Calculated properties

## MgAgSn in I4/mmm, No. 139
r2SCAN+SOC results
density of states within about 0.4 eV of the Fermi level: 0.346 states/eV per atom